DFT results

B3PW91 run on α-strontium metatantalate finished: theoretical maximum bandgap in the neighbourhood of the Fermi energy = 5.082 eV, theoretical gap between the highest occupied and lowest unoccupied levels = 5.082 eV; vs experiment: band gap 4.4 eV (orthorhombic)
PET-OMat-S (machine-learned potential) run on HgMg2SeSTe (Cm) finished: heat of formation = -0.85 eV per atom
PBEsol+SOC run on orthorhombic Sc2IrCrO8 (Cmmm) finished: density of electronic states g(E) within roughly 0.4 eV on either side of the Fermi level = 0.457 states/eV per atom, maximum local spin moment = 1.354 μB, magnitude of the largest atomic orbital magnetic moment = 0.083 μB
LDA run on tetragonal Zr4NiCu (I422), (100) facet, film thickness 9.8 Å (remark: doubtful: the average over energy may be far from the value at the Fermi level itself, and can even change the other way) finished: density of electronic states g(E) within roughly 0.2 eV on either side of the Fermi level = 1.205 states/eV per atom
r²SCAN run on tetragonal Zn4Se2STe (I-42m) finished: electron effective mass m* = 0.14 m0
SevenNet-0 (machine-learned potential) run on tetragonal PdAsO4 (I41md) finished: lowest zone-center optical phonon frequency (negative if imaginary) = 90.36 cm-1
LDA run on Na3InP2 (P21/c) (remark: doubtful: it includes the strain energy of another functional's geometry) finished: heat of formation = -0.41 eV per atom
SOGGA run on trigonal LaNiO6I (P312), (11-20) facet, film thickness 7.8 Å (remark: doubtful: it includes the strain energy of another functional's geometry) finished: E_surf = 0.84 J/m2
AM05 run on tetragonal MgPd7As2Te2 (I4/mmm), neutral antisite Te on the Pd sublattice (6-fold site), 24-atom cell, μi = μi(pure element) (remark: doubtful: it includes the strain energy of another functional's geometry) finished: formation enthalpy = 1.60 eV
PBEsol run on rhombohedral Mn3C2 (R-3c), (0001) facet, film thickness 8.8 Å finished: E_surf = 2.92 J/m2
SOGGA run on HfNbSn2S8, neutral Hf-on-Sn antisite (site 1 of 2) in a sheet, 36-atom cell, from the pure elements (remark: doubtful: it includes the strain energy of another functional's geometry) finished: formation enthalpy = -3.12 eV
vdW-DF-cx run on tetragonal KBa3Nb4O12 (P4/mmm), neutral vacant Ba site (site 3 of 3), 40-atom cell, μi = μi(pure element) (remark: doubtful: it includes the strain energy of another functional's geometry) finished: formation enthalpy = 4.60 eV
PBEsol+SOC run on tetragonal Ti2Ni (I4/mmm), (001) facet, film thickness 14.4 Å finished: density of electronic states g(E) within roughly 0.2 eV on either side of the Fermi level = 1.139 states/eV per atom, maximum local spin moment = 0.987 μB, magnitude of the largest atomic orbital magnetic moment = 0.009 μB
ωB97X run on rhombohedral RaSrBr4 (R-3m), neutral vacant Sr site, 24-atom host supercell (remark: doubtful: a hybrid seldom loses a moment, so this one has probably kept a false state from its start) finished: theoretical maximum bandgap in the neighbourhood of the Fermi energy = 5.626 eV, cell spin magnetic moment = 0.000 μB, maximum local spin moment = 0.000 μB
HSE06 run on tetragonal Na2MgSnSe4 (I-4), (100) facet, film thickness 17.2 Å finished: theoretical Eg^dir = 2.469 eV
PBEsol run on cubic BaFeO3 (Pm-3m), Co substitutional on Fe, sublattice concentration 1/7 finished: density of electronic states g(E) within roughly 0.4 eV on either side of the Fermi level = 0.267 states/eV per atom, near-EF spin polarization = -26.46 %, cell spin magnetic moment = 23.35 μB, maximum local spin moment = 2.692 μB
r2SCAN+rVV10 run on trigonal ZrNb2MoS8 (P3m1) finished: length of lattice vector a = 3.355 Å, c = 24.69 Å
r²SCAN run on cubic TiCr2Mn (F-43m), neutral vacant Ti site, 32-atom cell, μi = μi(pure element) (remark: doubtful: the cells may be in different spin or electronic states, so their differences needn't come from the stated change) finished: formation enthalpy = -0.92 eV
r2SCAN+rVV10 run on monoclinic PbSn5Se6 (C2/m), (010) facet, film thickness 19.0 Å finished: E_surf = 0.46 J/m2
r²SCAN run on orthorhombic V5Ru6Si (Cmmm), (010) facet, film thickness 6.3 Å finished: work function Φ = 4.88 eV
optB88-vdW run on Ag2TlBiCl6 (R3), neutral Ag vacancy (site 2 of 2), 30-atom cell (remark: doubtful) finished: cell spin magnetic moment = 0.342 μB, maximum local spin moment = 0.048 μB
r²SCAN run on trigonal W2SeTe3 (P-3m1), P substitutional on Se, sublattice concentration 1/8 (remark: doubtful: the moment doesn't fit the electron count, so bands are partly filled on this k-mesh) finished: theoretical gap between the highest occupied and lowest unoccupied levels = 0.000 eV
r²SCAN run on orthorhombic CsGeSb (Cmc21) finished: theoretical E_gap = 0.35 eV
rVV10 run on Bi5SbS4Te5 (P1), neutral Bi-on-Te antisite (next to 2 Bi and 1 Sb), 30-atom cell finished: theoretical gap between the highest occupied and lowest unoccupied levels = 0.000 eV
HSE06 run on tetragonal Fe2PtNi (I-4m2), (100) facet, film thickness 3.7 Å finished: net magnetic moment μ = 2.05 μB per atom
r²SCAN run on trigonal Ba2Rh (P-3m1), (11-20) facet, film thickness 11.1 Å finished: E_surf = 0.31 J/m2
PBEsol run on 3R-silver indium oxide, (10-10) facet, film thickness 4.7 Å finished: E_surf = 1.53 J/m2
r2SCAN+rVV10 run on orthorhombic MnFe3Co2 (Cmmm), (100) facet, film thickness 7.9 Å (remark: doubtful: it includes the strain energy of another functional's geometry) finished: E_surf = 2.76 J/m2
HSE06 run on orthorhombic WRh3 (Pmmn), (001) facet, film thickness 4.7 Å finished: theoretical E_gap = 0.00 eV
HSE06 run on monoclinic Ga7AlP7As (Cm), neutral antisite P on the Ga sublattice (site 3 of 7), 32-atom host supercell finished: theoretical maximum bandgap in the neighbourhood of the Fermi energy = 0.376 eV, theoretical gap between the highest occupied and lowest unoccupied levels = 0.000 eV
PET-OMat-S (machine-learned potential) run on monoclinic Nb3Mo2CrC6 (C2/m) finished: heat of formation = -0.03 eV per atom
r²SCAN run on tetragonal MgPt2In (I4/mmm) finished: heat of formation = -0.75 eV per atom